compound, space group, system, functional, remark, result, experiment
wurtzite GaN, P63mc, +4.5% biaxial strain in the (0001) plane, HSE06@PBE, -, theoretical minimum direct band gap 2.245 eV, "unstrained GaN (hexagonal, P63mc): band gap 3.36 eV (300 K)"
CrMn2S3, C2/m, -, PBEsol, -, average distance from the S site to its 6 nearest neighbors 2.378 Å, -
KInTe2, I4/mcm, -, PET-MAD-S 1.6 (machine-learned potential), -, enthalpy of formation -0.9 eV/atom, -
WTe2, -, "nanosheet, +3% uniaxial strain along a shortest lattice vector", PBEsol, -, theoretical band-gap energy 1.1 eV, -
HfWN2, P-6, +1.5% biaxial strain in the (0001) plane, PBEsol, -, mean density of states in a window of roughly ±0.4 eV centred on E_F 0.162 states/eV per atom; energy relative to the unstrained structure 10.01 meV/atom; mean in-plane stress σ_∥ (positive = tensile) 9.325 GPa, -
ordered Al1.5Ga0.5O3, Cm, +3% biaxial strain in the (010) plane, PBE, without LO-TO splitting, maximum zone-center phonon frequency (no LO-TO splitting) 733 cm⁻¹, -
NaMnOF3, P21, -, PBE+U, -, length of lattice vector a 5.382 Å; b-axis lattice constant 4.844 Å; c-axis lattice parameter 5.825 Å; angle between the a and c axes of the conventional cell 104.1 degrees, -
Hf4CN3, Cmmm, -1.5% uniaxial strain along [010], PET-OMat-S (machine-learned potential), -, energy relative to the unstrained structure 4.228 meV/atom; uniaxial tensile stress (negative in compression) -7.740 GPa, -